Formula & Symmetry & Case & Theory & Remark & Result \\
\hline
La$_{2}$CoNbS$_{6}$ & P4/mmm & - & GGA-PBE & - & electronic density of states near the Fermi level (within about 0.2 eV) 0.679 states/eV per atom; spin polarization P close to the Fermi level 3.97 % \\
ordered Ta$_{0.5}$Nb$_{0.5}$P & Pc & (001) biaxial strain, ε = -1.5% & GGA-PBEsol & - & strain energy 9.353 meV per atom; direction-averaged in-plane stress σ$_{ip}$ (positive for tension) -6.187 GPa \\
ScYAlN3 & P3m1 & - & MACE-MPA-0 (machine-learned potential) & without LO-TO splitting & highest-frequency Γ mode without LO–TO splitting 649 cm⁻¹ \\
MoSSe & - & sheet & GGA-PBE & doubtful & valence band maximum below the vacuum level 6.03 eV \\
Mg$_{10}$TlIn & C2 & (001) biaxial strain, ε = -2.4% & PET-MAD-S 1.6 (machine-learned potential) & - & cell volume per atom 22.1 Å³ per atom \\
ordered Cd$_{0.25}$Mg$_{0.75}$S$_{0.75}$Te$_{0.25}$ & P3m1 & (0001) biaxial strain, ε = +2% & DFT-LDA & - & electron effective mass m* 0.18 m0 \\
Al$_{2}$InN$_{3}$ & P$\bar{3}$m1 & - & GGA-PBEsol & - & cell volume per atom 9.7 Å³ per atom \\
cubic AgTaO$_{3}$ & - & +4.5% biaxial (001) strain at constant perpendicular cell length & HSEsol & - & computed band gap 3.04 eV \\
ordered Hf$_{1.5}$Ti$_{0.5}$NbN$_{3}$ & C2/m & +3% [001] uniaxial strain & GGA-PBE & - & electronic density of states near the Fermi level (within about 0.4 eV) 0.374 states/eV per atom; strain energy 10.20 meV per atom; σ (uniaxial, tension positive) 9.739 GPa \\
ordered FeCuIn$_{0.5}$Al$_{0.5}$ & P$\bar{6}$m2 & - & PET-OMat-S (machine-learned potential) & without LO-TO splitting & highest-frequency Γ mode without LO–TO splitting 296 cm⁻¹ \\
ZrSi5Ge6 & P3m1 & - & SCAN & doubtful & electronic density of states near the Fermi level (within about 0.4 eV) 0.158 states/eV per atom \\
LiErV & P6$_{3}$mc & - & GGA-PBE & - & cell volume per atom 21.1 Å³ per atom \\
ScNb$_{3}$ & P2/m & -1% [100] uniaxial strain & GGA-PBEsol & - & cell volume per atom 18.3 Å³ per atom \\
ordered Ba$_{0.5}$Ca$_{0.5}$TiO$_{3}$ & P4/mmm & shear strain of +5.4% between the [110] and [001] directions & HSE & - & computed minimum direct band gap 3.518 eV \\
Ba$_{2}$HfVS$_{6}$ & P$\bar{3}$m1 & - & GGA-PBEsol & - & cell volume per atom 22.5 Å³ per atom \\
Hg2CrO4 & - & sheet & GGA-PBE & doubtful & computed minimum direct band gap 1.871 eV \\